## reaction Ru(CH2CHCHCH2)(PhEt)* → Ru(CH2CHCHCH)(PhEt)* + H* on Ru(0001) precovered with 5.0 O per nm², 1.59 nm² cell, PhEt: ethylbenzene
harmonic transition-state theory on rev-vdW-DF2 results
remark: this method missed its lab check on clean surfaces' barriers; a pose with a barely broken bond is lower; an adsorbed state may be short-lived; may be too fast, as any rise to the separated fragments isn't counted
log10 of the forward rate constant in s⁻¹ (200 °C): 7.7
log10 of the forward rate constant in s⁻¹ (300 °C): 8.7
log10 of the forward rate constant in s⁻¹ (400 °C): 9.4

## CH₃OH(a) → CH₃(a) + OH(a) on Mo(110) precovered with 1.8 × 10¹⁴ CH₂CHCHCH₂/cm², periodic surface cell of 1.12 square nanometres
harmonic transition-state theory on r2SCAN+rVV10//rev-vdW-DF2 results
remark: the same calculation in rev-vdW-DF2 missed its lab check on clean surfaces' barriers; the layer has a lower arrangement that the search missed
log10 of the forward rate constant in s⁻¹ (200 °C): 4.5
log10 of the forward rate constant in s⁻¹ (300 °C): 6.2
log10 of the forward rate constant in s⁻¹ (400 °C): 7.4
log10 of the backward rate constant in s⁻¹ (300 °C, per site at unit coverages): -13.4

## reaction Rh(EtCp)(cod)* → Rh(EtCp)* + cod* on Rh(211) precovered with 7.9 NH per nm², 1.78 nm² cell, cod: 1,5-cyclooctadiene
harmonic transition-state theory on RPBE//rev-vdW-DF2 results
remark: DFT didn't follow the whole path; may be too fast, as any rise to the separated fragments isn't counted; the reactant is unbound in this method, so this means little
log10 of the forward rate constant in s⁻¹ (200 °C): -12.7
log10 of the forward rate constant in s⁻¹ (300 °C): -8.1
log10 of the forward rate constant in s⁻¹ (400 °C): -4.9

## step in which adsorbed CHCHCHCHCH and adsorbed O react to give adsorbed CHCHCCHCH and adsorbed OH on Ir(100)
harmonic transition-state theory on optB88-vdW//rev-vdW-DF2 results
remark: the same calculation in rev-vdW-DF2 missed its lab check on barriers; a lower path, on which other bonds change too, may exist
log10 of the forward rate constant in s⁻¹ (200 °C, per site at unit coverages): -2.2
log10 of the forward rate constant in s⁻¹ (300 °C, per site at unit coverages): 0.4
log10 of the forward rate constant in s⁻¹ (400 °C, per site at unit coverages): 2.3
log10 of the backward rate constant in s⁻¹ (300 °C, per site at unit coverages): -6.9